| formula | space group | theory | remark | highest zone-center phonon frequency [cm⁻¹] |
|---|---|---|---|---|
| hexagonal AlF3 | P6/mmm | r2SCAN+rVV10 | without LO-TO splitting | 672 |
| rhombohedral NaBiTi2O6 | R-3 | DFT (r2SCAN) | without LO-TO splitting | 839 |
| rhombohedral Pb2MgMoO6 | R3 | DFT (r2SCAN) | without LO-TO splitting | 788 |
| monoclinic LiBePdBr5 | C2/m | r2SCAN+rVV10 | without LO-TO splitting | 551 |